Simulation summary

At the HSE06 on r2SCAN geometries level, an In atom (bonded to 6 O; 3.36 Å from the defect) at interstitial H (charge -1; as H on metal; nearest metals In at 1.9 Å, In at 2.0 Å, In at 3.2 Å, In at 3.4 Å and In at 3.5 Å) in amorphous InGaO_x (In/Ga = 3/1) (remark: such values missed their lab check, which had only other elements; a learned potential made the glass; usually not the lowest form at this charge) shows a ¹¹⁵In NQCC (C_Q) of 321 MHz.
According to HSE06 on r2SCAN geometries, an In atom (with a share of the trapped electrons; neighbours O at 2.22, 2.30, 2.31 and 2.42 Å; nearest metal Ga at 2.57 Å; 2.07 Å from the defect) at an O vacancy holding one H (charge -1; as H on metal; the missing O was bonded to 2 In, 1 Ga and 1 Zn; nearest metals Ga at 1.9 Å, Zn at 1.9 Å, In at 2.1 Å, In at 2.3 Å and In at 3.7 Å) in amorphous mixed oxide of indium, gallium and zinc in the atomic proportions 3:1:2 (remark: such values missed their lab check, which had only other elements; a learned potential made the glass; metals trap two of the electrons, and in HSE06 such forms are almost never as stable as charge +1) has a ¹¹⁵In NQCC (C_Q) of -314 MHz and an electric field gradient asymmetry parameter of 0.37.
At the r2SCAN level, an In atom (bonded to 6 O; to 4 O without the defect; 2.56 Å from the defect) at interstitial H (charge -1; as a hydroxyl; nearest metals Zn at 2.5 Å, In at 2.6 Å, In at 2.6 Å, In at 3.0 Å and In at 3.3 Å) in amorphous mixed oxide of indium, gallium and zinc in the atomic proportions 10:1:1 (remark: such values missed their lab check, which had only other elements; a learned potential made the glass; it may ionize in a larger cell; metals trap two of the electrons, and in HSE06 such forms are almost never as stable as charge +1) shows a ¹¹⁵In NQCC (C_Q) of 375 MHz and an electric field gradient asymmetry parameter of 0.29.
According to r2SCAN, an In atom (bonded to 6 O; 3.76 Å from the defect) at interstitial H (charge -1; as a hydroxyl; nearest metals Zn at 2.4 Å, Ga at 2.4 Å, Zn at 2.7 Å, In at 3.1 Å and In at 3.3 Å) in amorphous InGaZnO₄ (a-InGaZnO₄) (remark: such values missed their lab check, which had only other elements; a learned potential made the glass; metals trap two of the electrons, and in HSE06 such forms are almost never as stable as charge +1; includes a lasting rearrangement of the glass) has a ¹¹⁵In NQCC (C_Q) of -261 MHz and an electric field gradient asymmetry parameter of 0.78.
According to r2SCAN, an In atom (bonded to 5 O; 2.75 Å from the defect) at interstitial H (charge +1; as a hydroxyl; nearest metals Ga at 2.3 Å, Ga at 2.4 Å, Ga at 2.6 Å, Zn at 2.7 Å and In at 2.7 Å) in amorphous mixed oxide of indium, gallium and zinc in the atomic proportions 2:2:1 (remark: such values missed their lab check, which had only other elements; a learned potential made the glass; the sign means little, as η is near 1) has a ¹¹⁵In NQCC (C_Q) of -115 MHz and an electric field gradient asymmetry parameter of 0.99.
According to HSE06 on r2SCAN geometries, an In atom (neighbours O at 2.04, 2.09, 2.09 and 2.12 Å; nearest metal Zn at 3.02 Å; 2.4 Å from the defect) at an O vacancy (charge +2; the missing O was bonded to 2 In and 2 Zn; nearest metals Zn at 2.0 Å, Zn at 2.4 Å, In at 2.4 Å, In at 2.7 Å and Zn at 3.0 Å) in amorphous mixed oxide of indium, gallium and zinc in the atomic proportions 5:1:6 (remark: such values missed their lab check, which had only other elements; a learned potential made the glass) has a ¹¹⁵In NQCC (C_Q) of -334 MHz and an electric field gradient asymmetry parameter of 0.73.
At the r2SCAN level, an In atom (bonded to 5 O at 2.04 to 2.39 Å) in amorphous mixed oxide of indium, gallium and zinc in the atomic proportions 1:4:1 (non-defective cell, melt-quench realization 1) (remark: such values missed their lab check, which had only other elements; a learned potential made the glass) shows a ¹¹⁵In NQCC (C_Q) of -224 MHz and an electric field gradient asymmetry parameter of 0.76.
According to HSE06 on r2SCAN geometries, an In atom (bonded to 5 O; 2.75 Å from the defect) at an O vacancy holding two H (charge 0; as two H on metals; the missing O was bonded to 1 In and 2 Ga; nearest metals Ga at 1.9 Å, In at 2.4 Å, In at 3.1 Å, Ga at 3.3 Å and Ga at 3.4 Å) in amorphous InGaO_x (In/Ga = 1/2) (remark: such values missed their lab check, which had only other elements; a learned potential made the glass; includes a lasting rearrangement of the glass) has a ¹¹⁵In NQCC (C_Q) of 109 MHz.
According to r2SCAN, an In atom (bonded to 5 O; 3.28 Å from the defect) at an O vacancy (charge +2; the missing O was bonded to 3 In; nearest metals In at 2.1 Å, In at 2.2 Å, In at 2.3 Å, In at 3.2 Å and In at 3.3 Å) in amorphous mixed oxide of indium, gallium and zinc in the atomic proportions 3:1:1 (remark: such values missed their lab check, which had only other elements; a learned potential made the glass) has a ¹¹⁵In NQCC (C_Q) of -145 MHz and an electric field gradient asymmetry parameter of 0.15.
According to r2SCAN, an In atom (bonded to 5 O; to 4 O without the defect; 2.92 Å from the defect) at interstitial H (charge -1; as a hydroxyl; nearest metals In at 2.5 Å, Zn at 2.6 Å, In at 2.7 Å, In at 2.9 Å and In at 2.9 Å) in amorphous In-Zn oxide (In:Zn = 2:1) (remark: such values missed their lab check, which had only other elements; a learned potential made the glass; it may ionize in a larger cell; metals trap two of the electrons, and in HSE06 such forms are almost never as stable as charge +1; includes a lasting rearrangement of the glass) has a ¹¹⁵In NQCC (C_Q) of -219 MHz and an electric field gradient asymmetry parameter of 0.13.
According to r2SCAN, an In atom (bonded to 4 O; to 5 O without the defect; 2.28 Å from the defect) at an O vacancy (charge 0; the missing O was bonded to 2 In and 1 Zn; nearest metals Zn at 1.6 Å, In at 1.9 Å, In at 2.3 Å, Zn at 2.7 Å and Zn at 3.1 Å) in amorphous InZnO_x (In/Zn = 1/3) (remark: such values missed their lab check, which had only other elements; a learned potential made the glass; it may ionize in a larger cell) has a ¹¹⁵In NQCC (C_Q) of 321 MHz and an electric field gradient asymmetry parameter of 0.72.
According to LAK on r2SCAN geometries, an In atom (bonded to 5 O; to 6 O without the defect; 2.79 Å from the defect) at interstitial H (charge -1; as a hydroxyl; nearest metals Ga at 2.3 Å, In at 2.5 Å, Ga at 2.6 Å, In at 2.8 Å and Ga at 2.9 Å) in amorphous mixed oxide of indium, gallium and zinc in the atomic proportions 1:2:1 (remark: such values missed their lab check, which had only other elements; a learned potential made the glass; it may ionize in a larger cell; metals trap two of the electrons, and in HSE06 such forms are almost never as stable as charge +1; includes a lasting rearrangement of the glass) has a ¹¹⁵In NQCC (C_Q) of 214 MHz.
At the LAK on r2SCAN geometries level, an In atom (bonded to 5 O; 3.22 Å from the defect) at interstitial H (charge -1; as a hydroxyl; nearest metals In at 2.6 Å, In at 2.7 Å, In at 3.0 Å, Zn at 3.0 Å and In at 3.2 Å) in amorphous mixed oxide of indium, gallium and zinc in the atomic proportions 4:2:3 (remark: such values missed their lab check, which had only other elements; a learned potential made the glass; metals trap two of the electrons, and in HSE06 such forms are almost never as stable as charge +1) shows a ¹¹⁵In NQCC (C_Q) of -168 MHz.
At the r2SCAN level, an In atom (bonded to 6 O at 2.06 to 2.43 Å) in amorphous InGaO_x (In/Ga = 1/1) (non-defective cell, melt-quench realization 2) (remark: such values missed their lab check, which had only other elements; a learned potential made the glass) shows a ¹¹⁵In NQCC (C_Q) of -211 MHz and an electric field gradient asymmetry parameter of 0.63.
According to HSE06 on r2SCAN geometries, an In atom (bonded to 6 O; 3.67 Å from the defect) at interstitial H (charge -1; as H on metal; nearest metals In at 2.0 Å, In at 2.0 Å, Zn at 2.4 Å, Zn at 2.8 Å and In at 3.6 Å) in amorphous mixed oxide of indium, gallium and zinc in the atomic proportions 5:1:3 (remark: such values missed their lab check, which had only other elements; a learned potential made the glass; usually not the lowest form at this charge) has a ¹¹⁵In NQCC (C_Q) of -64 MHz.
At the LAK on r2SCAN geometries level, an In atom (bonded to 4 O at 2.02 to 2.16 Å) in amorphous InZnO_x (In/Zn = 1/1) (non-defective cell, melt-quench realization 2) (remark: such values missed their lab check, which had only other elements; a learned potential made the glass) shows a ¹¹⁵In NQCC (C_Q) of 279 MHz.
At the HSE06 on r2SCAN geometries level, an In atom (bonded to 5 O; 3.48 Å from the defect) at interstitial H (charge +1; as a hydroxyl; nearest metals Ga at 2.5 Å, In at 2.6 Å, In at 2.6 Å, Zn at 2.8 Å and In at 2.9 Å) in amorphous mixed oxide of indium, gallium and zinc in the atomic proportions 2:1:1 (remark: such values missed their lab check, which had only other elements; a learned potential made the glass; the sign means little, as η is near 1) shows a ¹¹⁵In NQCC (C_Q) of -336 MHz.
According to r2SCAN, an In atom (bonded to 7 O; 3.79 Å from the defect) at an O vacancy holding two H (charge 0; as two H on metals; the missing O was bonded to 4 In; nearest metals In at 2.1 Å, In at 2.2 Å, In at 2.6 Å, In at 2.6 Å and In at 3.5 Å) in amorphous InGaO_x (In/Ga = 2/1) (remark: such values missed their lab check, which had only other elements; a learned potential made the glass) has a ¹¹⁵In NQCC (C_Q) of 235 MHz and an electric field gradient asymmetry parameter of 0.63.
At the LAK on r2SCAN geometries level, an In atom (bonded to 5 O; 3.65 Å from the defect) at interstitial H (charge -1; as a hydroxyl; nearest metals Zn at 2.5 Å, Zn at 2.5 Å, Zn at 2.6 Å, In at 2.7 Å and In at 2.7 Å) in amorphous mixed oxide of indium, gallium and zinc in the atomic proportions 2:1:3 (remark: such values missed their lab check, which had only other elements; a learned potential made the glass; metals trap two of the electrons, and in HSE06 such forms are almost never as stable as charge +1; includes a lasting rearrangement of the glass; the sign means little, as η is near 1) shows a ¹¹⁵In NQCC (C_Q) of -228 MHz.
At the r2SCAN level, an In atom (bonded to 5 O; 3.64 Å from the defect) at interstitial H (charge -1; as H on metal; nearest metals In at 1.8 Å, In at 1.9 Å, In at 3.2 Å, In at 3.3 Å and In at 3.4 Å) in amorphous In2O3 (remark: such values missed their lab check, which had only other elements; a learned potential made the glass; usually not the lowest form at this charge; includes a lasting rearrangement of the glass) shows a ¹¹⁵In NQCC (C_Q) of -95 MHz and an electric field gradient asymmetry parameter of 0.32.
At the r2SCAN level, an In atom (bonded to 5 O at 2.04 to 2.23 Å) in amorphous mixed oxide of indium, gallium and zinc in the atomic proportions 1:1:2 (non-defective cell, melt-quench realization 6) (remark: such values missed their lab check, which had only other elements; a learned potential made the glass) shows a ¹¹⁵In NQCC (C_Q) of -228 MHz and an electric field gradient asymmetry parameter of 0.82.
At the HSE06 on r2SCAN geometries level, an In atom (bonded to 5 O and 1 H; to 6 O without the defect; 1.96 Å from the defect) at an O vacancy holding one H (charge +1; as H on metal; the missing O was bonded to 3 In and 1 Ga; nearest metals In at 2.2 Å, In at 2.3 Å, Zn at 2.8 Å, In at 2.8 Å and Ga at 3.3 Å) in amorphous mixed oxide of indium, gallium and zinc in the atomic proportions 4:1:1 (remark: such values missed their lab check, which had only other elements; a learned potential made the glass) shows a ¹¹⁵In NQCC (C_Q) of 114 MHz.